First-principles data

reaction Cu(hfac)(cod)* → Cu(cod)* + hfac* on Al-terminated θ-CuAl2(001) precovered with 15.9 Al per nm², 1.83 nm² cell, cod: 1,5-cyclooctadiene, hfac: hexafluoroacetylacetonate / rev-vdW-DF2 (remark: this method missed its lab check on clean surfaces' barriers; the surface itself rearranges; the saddle has no imaginary mode on a rigid slab) / activation energy from the adsorbed reactant 0.18 eV
HfZrO4 (Pc), Al on Zr's site next to interstitial H, polar orthorhombic phase, Hf and Zr in alternate (001) planes, charge -1, spin 1/2, about C1 symmetry, nucleus: Al with 6 O at 1.88 to 2.04 Å, part of the defect, 3.91 Å from the atom with the most spin / DD-PBE0 on HSE06 geometries (remark: this charge is never the stable one) / ²⁷Al quadrupolar coupling constant 3.17 MHz / spin density integrated over the atom's Voronoi cell 0.000 electrons
atomic O adlayer on Rh(100), A = 1.16 nm² / rev-vdW-DF2 / mean formation energy per adsorbate at 0.9 per nm², against O₂(g) -2.18 eV / mean formation energy per adsorbate at 2.6 per nm², against O₂(g) -2.19 eV
4H-CSi, As substitutional on Si paired with a Mg substitutional on Si, most stable geometry for each charge state / DD-r2SCAN (remark: not checked against measurements) / algebraically smallest eigenvalue of Pij, the elastic dipole tensor, in the 0 charge state (positive if the crystal expands) 10.5 eV / intermediate principal elastic dipole component, charge 0 (sign convention: positive = expansive) 14.2 eV / largest principal value of the elastic dipole tensor in charge state 0 (positive for lattice expansion) 15.9 eV
CH₃C(O)₂CHC(CH)O on Ir(100) / r2SCAN+rVV10//rev-vdW-DF2 (remark: the same calculation in rev-vdW-DF2 missed its lab check) / formation energy (gas-phase references: CH₄, H₂O, H₂) 5.18 eV
a-GaZnO (Ga:Zn = 5:1), O atom (bonded to 3 Ga at 1.87 to 2.02 Å), melt-quench model no. 8, without defects / LAK on r2SCAN geometries (remark: such values missed their lab check; a learned potential made the glass) / NQCC C_Q for ¹⁷O 6.09 MHz
F-terminated α-Al₂O₃(0001) (10.2 F/nm²), ligand transfer F* + Al(CH3)3 → CH3* + AlF(CH3)2, which hands CH3 to a top Al atom (originally bonded to 2 O and 2 F; already with 2 CH3 in place of as many F), cell area 1.37 nm² / ωB97M-V//r2SCAN+rVV10 (remark: not checked against measurements; the starting surface has a lower form) / adsorption energy before reaction (negative if bound) -1.12 eV / reaction energy with products still adsorbed, relative to the separated reactants 0.49 eV
sphalerite (SZn), N substitutional on S, under the most favourable growth conditions for the dopant, Δμ_N = -1.03 eV and Δμ_S = -1.97 eV relative to the elemental phases / r2SCAN with HSE06 band edges (remark: not checked against measurements) / defect formation energy of the +2 charge state for EF at the valence band edge 2.94 eV / defect formation energy of the +1 charge state for EF at the valence band edge 3.13 eV / defect formation energy of the -1 charge state for EF at the valence band edge 3.32 eV / defect formation energy at mid-gap 1.63 eV
amorphous indium gallium zinc oxide with an atomic ratio of In:Ga:Zn = 5:1:6, O atom (bonded to 2 In and 1 Zn; 2.85 Å from the defect) at interstitial H (charge -1; as H on metal; nearest metals Zn at 1.6 Å, In at 2.0 Å, In at 3.3 Å, In at 3.3 Å and Zn at 3.4 Å) / r2SCAN (remark: such values missed their lab check; a learned potential made the glass; usually not the lowest form at this charge; the sign means little, as η is near 1) / NQCC C_Q for ¹⁷O -2.90 MHz / quadrupolar asymmetry parameter ηQ 0.95
As₂GaIn, primary knock-on indium atom, CuAu-ordered zinc-blende lattice, recoiling atom coordinated by 4 As, 144-atom supercell at 0 K, launched along [0.59 -0.24 1] (47° from the nearest bonded neighbour), 1.1 Å impact parameter on the As atom 4.7 Å ahead, one trajectory, recoil energy 13.1 eV / r2SCAN molecular dynamics / potential energy relative to the perfect crystal at 7.61 fs 0.50 eV / potential energy relative to the perfect crystal at 10.05 fs 0.83 eV / potential energy relative to the perfect crystal at 15.06 fs 1.63 eV / potential energy relative to the perfect crystal at 22.98 fs 2.71 eV / potential energy relative to the perfect crystal at 34.41 fs 3.13 eV / potential energy relative to the perfect crystal at 49.86 fs 4.07 eV
one Li atom adsorbed on 6% biaxially tensile-strained free-standing pristine monolayer 1H-MoS₂, transition-state structure for through-plane migration across the sheet / r2SCAN+rVV10 / deformation energy of the sheet 2.06 eV
InN:S (P63mc, [S] = 2.0×10²¹ cm⁻³, 6.25% of N sites), neutral dopants on a regular lattice, r2SCAN cell of the dopant-free crystal, SOC off / r2SCAN (remark: not checked against measurements) / VBM energy of the doped crystal relative to the pristine VBM, after alignment at the host cores -0.080 eV / Bloch character retained by the valence band edge 92 % / sulfur character of the valence band edge 1.3 %
InAl7N8 (Cm), interstitial Au, an ordered alloy / HSE06 (remark: a lower state may be missing; a further charge may be stable; this method missed its lab check) / highest stable charge state 1 e / lowest thermodynamically stable charge state -1 e
Si(001)-2x1 with a chemisorbed H layer, gain peak (mostly the antisymmetric stretch of H bonded to Ge and Si) in the infrared difference spectrum (after less before, reacting groups only, field normal to the surface, 20 cm-1 line width) of the step H* + H* → H2(g) (with both atoms from the first of two neighbouring top atoms that aren't dimerised (SiH-H and GeH-H); each site atom also has an outer H), simulation cell of 2.4 nm² / r2SCAN+rVV10 (remark: not checked against measurements; the product may have lower forms) / IR intensity gained per cell (single-line equivalent at equal height) 8.8 km/mol
amorphous indium gallium zinc oxide with an atomic ratio of In:Ga:Zn = 2:1:3, O atom (bonded to 2 In and 1 Zn; 2.57 Å from the defect) at an O vacancy with one H 2.2 Å away (charge -1; as H on metal; the missing O was bonded to 1 Ga and 2 Zn; the metals nearest to the vacant site are In at 1.6 Å, In at 1.8 Å, Ga at 2.5 Å, Zn at 2.6 Å and Zn at 3.2 Å) / HSE06 on r2SCAN geometries (remark: such values missed their lab check; a learned potential made the glass; the structure isn't a minimum in HSE06; metals trap two of the electrons, and in HSE06 such forms are almost never as stable as charge +1; includes a lasting rearrangement of the glass) / NQCC C_Q for ¹⁷O 6.03 MHz
amorphous indium gallium zinc oxide with an atomic ratio of In:Ga:Zn = 1:1:2, 16 O atoms (those within 4 Å of the defect) at an O vacancy with one H 2.1 Å away (charge -1; as H on metal; the missing O was bonded to 2 Ga and 1 Zn; the metals nearest to the vacant site are Ga at 1.4 Å, Ga at 1.4 Å, Zn at 2.1 Å, In at 3.1 Å and Zn at 3.1 Å) / r2SCAN (remark: not checked against measurements; a learned potential made the glass; metals trap two of the electrons, and in HSE06 such forms are almost never as stable as charge +1; without the cell's charged background, about 0.2 eV higher per unit of positive charge) / initial-state contribution to the mean oxygen 1s binding-energy shift from the same atoms in the absence of the defect -0.09 eV
amorphous InGaZnO₄ slab bearing 6.9 OH per square nanometer of surface, band of the O-H stretch of weakly hydrogen-bonded OH bonded to Ga (one mode per cell) at the reacting site before the step O-H* + O-ZnEt* → (O)2Zn* + C2H6 (earlier: ZnEt2 binds at O-H and loses Et as C2H6), simulation cell of 1.2 nm² / rev-vdW-DF2 (remark: such values missed their lab check in r2SCAN+rVV10; one small patch, and a learned potential made the glass) / harmonic normal-mode frequency 3663 cm^-1
amorphous In-Ga-Zn oxide (In:Ga:Zn = 1:1:4), Zn atom (neighbours O at 1.92, 2.00 and 2.02 Å; H at 1.67 Å; nearest metal Zn at 2.86 Å; 1.67 Å from the defect) at interstitial H (charge -1; as H on metal; nearest metals Zn at 1.7 Å, In at 2.0 Å, Zn at 2.8 Å, In at 3.3 Å and Zn at 3.4 Å) / HSE06 ΔSCF on r2SCAN geometries (remark: not checked against measurements; a learned potential made the glass; usually not the lowest form at this charge; without the cell's charged background, about 0.2 eV higher per unit of positive charge) / Zn 2p XPS binding energy shift vs. the mean over Zn atoms in the defect-free film 0.20 eV
beta-Si3N4 (P63/m), Hg on Si's site, charge -1, spin 1/2, about Cs symmetry, nucleus: N with 2 Si at 1.66 Å and 1 Hg at 2.07 Å, 3.19 Å from the atom with the most spin / DD-PBE0 on HSE06 geometries / isotropic ¹⁴N hfcc 13.8 MHz / dipolar hyperfine coupling T of ¹⁴N (A∥ = A_iso + 2T) 5.18 MHz / ¹⁴N quadrupole coupling constant e²qQ/h -2.20 MHz / spin density integrated over the atom's Voronoi cell 0.098 electrons
m-O₂Zr, Cl substitutional on O, oxygen site having 3 zirconium neighbours, mean distance 2.09 Å, excess of spin-up over spin-down worth 0 μB at charge +3 and 1 μB at charge +2, charge +2 relaxed to a metastable form / HISS (remark: it has rearranged away from the named sites; the same atoms are lower as another defect; one charge is never the lowest (negative U); one vibration describes it poorly; the host also self-traps holes; such barriers missed their lab check, and real ones can be far lower) / hole capture barrier Eb (classical, CCD, initial charge state q = +2) 0.58 eV
rhombohedral AlLaO₃, Mg substitutional on Al paired with interstitial H, charge 0, C1 symmetry, atom: the defect's Mg, with 1 H and 6 O as neighbours / r2SCAN (remark: may depend on the cell's size and k-points) / largest eigenvalue of the on-site force-constant matrix (all other atoms held fixed) 20.6 eV/Å² / on-site IFC (intermediate axis, other atoms fixed) 16.6 eV/Å² / smallest eigenvalue of the on-site force-constant matrix with all other atoms held fixed 15.4 eV/Å²
bare MgO(100) slab, recoil ejection of Mg from the surface, kicked atom Mg (5 Mg-O bonds to the surface, height 0.04 Å below the highest atom), launched at 50° to the outward surface normal, azimuth random among open directions, cell area 1.41 nm², 0 K / HSE06 on r2SCAN geometries (remark: not checked against measurements) / unrelaxed binding energy of Mg (cost of removal as a neutral atom, all atoms fixed) 11.43 eV
gas-phase ligand exchange Ni(acac)2 + Si2H6 → NiH(acac) + CH3C(O)CHC(CH3)OSiH2SiH3, acac: acetylacetonate / r2SCAN-D4//ωB97X-D3(BJ) (remark: not checked against measurements; a ground state's spin is unsure) / enthalpy change of the reaction at 298 K 146.3 kJ/mol
interstitial S atom beneath the PtSi(011) surface with Si termination, b < a < c setting, S coverage 1.3 nm⁻², lowest-energy site ≤ 2.37 Å deep / rev-vdW-DF2 (remark: a host atom moved far off its site; metastable, as a structure with a displaced host atom lies lower) / S height above the topmost atoms of the clean surface -1.65 Å / closest sulfur–silicon contact distance 2.11 Å / closest sulfur–platinum contact distance 2.31 Å / Bader charge of the sulfur atom -0.71 e
Al2SbAs (P-4m2), interstitial Ar, an ordered alloy / DD-RSH-CAM (remark: the carriers may be the host's own; a charge may not be stable; a lower state may be missing; a further charge may be stable; this method missed its lab check) / highest stable charge state 2 e / lowest thermodynamically stable charge state 0.00 e
S on O's site near the interface of amorphous HfO2 on monolayer MoS2, 1.4 Å into the amorphous HfO2 from interface 2, at a site bonded to 4 Hf / HISS (remark: one site in one model; includes a wider rearrangement of the stack; not converged with the cell's size; the same calculation in HSE06 missed its lab check) / Hubbard U of the defect level, U_eff, with q = +1 as the middle charge state -0.95 eV
Ti3SiC2 (P63/mmc), Ca migration by the vacancy mechanism, on Si's site, paired with a vacancy of Si / RPBE on r2SCAN geometries (remark: not checked against measurements) / binding energy of the solute–vacancy pair (positive values mean binding) -0.08 eV
orthorhombic Hf0.5Zr0.5O2(100) on amorphous SiO2, O atom (bonded to 2 Hf at 2.08 to 2.17 Å and 1 Zr at 2.12 Å; 2.7 Å from the defect's centre; 1.9 Å into the orthorhombic Hf0.5Zr0.5O2 from the interface) at an O vacancy with added 2 F (charge 0; at the interface) in a stack / r2SCAN ΔSCF on HSE06 geometries (remark: atoms' shifts narrowly missed their lab check; one small model of the interface; the alloy is an ordered stand-in) / O 1s core-level shift relative to the same atom in the defect-free structure 0.03 eV
α-MoTe₂, Pb substitutional on Mo / r2SCAN+rVV10 with HSE06 band edges (remark: a further charge may be stable) / highest stable charge state 1 e
GaN (10-10) facet with one Ga–NH₂ bond per top Ga and one N–H bond per top N, reaction N-H* + Ti(NMe2)4 → N-Ti(NMe2)3* + HNMe2 (first ligand exchange), simulation cell of area 0.99 nm² / rev-vdW-DF2//r2SCAN+rVV10 (remark: r2SCAN+rVV10 missed its lab check on barriers) / reaction barrier with respect to the adsorbed initial state 0.82 eV / energy of the transition state with respect to the infinitely separated reactants 0.17 eV / E(TS) − E(adsorbed products) 0.29 eV
H-saturated Si(001)-(2×1) with in-plane strain εxx = εyy = −3.0%, neutral N atom on Si's site, simulation cell of area 2.22 nm² / r2SCAN+rVV10 / Hirshfeld charge of the N atom (in the ninth atomic layer) -0.31 e / Hirshfeld charge of the N atom (in the top atomic layer, without that site's H) -0.33 e
HfO₂ (Pca2₁, #29), F substitutional on O paired with an O vacancy defect, charge 0, spin 1/2, on the O site with 3 Hf at a mean 2.10 Å and the O site with 4 Hf at a mean 2.18 Å, about C1 symmetry, nucleus: Hf with 7 O at 2.03 to 2.26 Å, 5.9 Å from the atom with the most spin / PBEsol on HSE06 geometries (remark: hardly checked against measurements for such a metal; the electron may be partly the host's own; the orbital term is left out, and may be large; the isotropic part lacks core polarization) / isotropic hyperfine coupling constant of ¹⁷⁷Hf 10.3 MHz / ¹⁷⁷Hf anisotropic hyperfine parameter b (A∥ = a + 2b) 0.47 MHz